Calculated properties

Within r²SCAN on HSE06 geometries, a Hf–Ti defect pair (Hf_Al–Ti_Al) in wurtzite AlN (charge -1, spin 3/2, about C1 symmetry, nucleus: Al with 4 N at 1.82 to 1.91 Å, 3.18 Å from the atom with the most spin) (remark: the ground state is unsure; the isotropic part lacks core polarization) is found to have a ²⁷Al Fermi contact coupling A_iso of 12.8 MHz and a ²⁷Al anisotropic hyperfine constant b (A∥ = a + 2b) of 0.72 MHz. Within DD-PBE0 on HSE06 geometries, a Ge–Ge defect pair (Ge_Al–Ge_Al) in alpha-Al₂O₃ (charge +1, spin 1/2, about C3 symmetry, nucleus: Al with 6 O at 1.83 to 2.01 Å, 3.7 Å from the atom with the most spin, mean of 3 alike) (remark: this charge is never the stable one; the isotropic part lacks core polarization) is found to have a ²⁷Al Fermi contact coupling A_iso of 5.26 MHz and a ²⁷Al anisotropic hyperfine constant b (A∥ = a + 2b) of 0.62 MHz.